- Li2 Se4 Sn1 Sr1 (I4̄2m), (100) surface, 10.5 Å thick layer: PBEsol+D3(BJ) (remark: doubtful: it includes the strain energy of another functional's geometry) surface energy per unit area 0.7 J/m2
- Al1 Ca1 Si1 (I4₁md), (110) surface, 13.4 Å thick layer: MACE-MPA-0 (machine-learned potential) surface energy per unit area 0.8 J/m2